Calculated properties

crystal & space group & functional & remark & energy of the lowest plasmon for the best-conducting or the mean polarisation [eV] \\
\hline
LuIr2Ge2 & I4/mmm & r2SCAN, for the best-conducting or the mean polarisation & above a zero of ε1 at 2.45 eV that is too damped to count & 16.63 \\